First-principles data

Task: estimate the PBEsol + Boltzmann transport with a constant mean free path result for intermetallic CaMgPd (space group Pnma) (r2SCAN-relaxed structure, b < a < c) (remark: not checked against measurements).
Answer: three-axis average of the transverse orbital MR at a field-mean free path product of 100 T nm 3.2 %, three-axis average of the transverse orbital MR at a field-mean free path product of 1000 T nm 59 %, longitudinal orbital MR ratio [ρ(B) − ρ(0)]/ρ(0) at Bℓ = 100 T nm, three-axis mean 1.6 % and longitudinal orbital MR ratio [ρ(B) − ρ(0)]/ρ(0) at Bℓ = 1000 T nm, three-axis mean 24 %